First-principles data

Within r²SCAN+rVV10, HfCl4 adsorbed on a full inhibitor layer of trimethoxy(propyl)silane (bound by Si(nPr)(OMe)3 → SiC6H15O3* + ½ H2; 1.8 per nm²), less one molecule per cell, on pristine Pt(111) (1.67 nm² cell) is found to have a minimum Cl(molecule)–Pt(surface) distance of 2.43 Å, a minimum Hf(molecule)–Pt(surface) distance of 2.69 Å, an elevation of the precursor's Hf above the highest non-hydrogen atom of the undisturbed layer of -3.0 Å and a q$_{Bader}$ of the adsorbed molecule of -0.06 e.